Computed values

[r2SCAN+rVV10] α-cristobalite SiO2(101) with 4.9 single silanols per nm², band of the Al-O stretch of OH bonded to Al (one mode per cell) at the reacting site after the step Al-O-H* + HfCl4 → Al-O-HfCl3* + HCl (earlier: AlMe3 monomer binds at O-H and loses Me as CH4, then H2O replaces the grafted group's Me with OH, releasing CH4 (twice)), 1.6 nm² cell (remark: the product may have lower forms; less sure, as it couples to atoms that were held): share of the named motion in the band = 59 %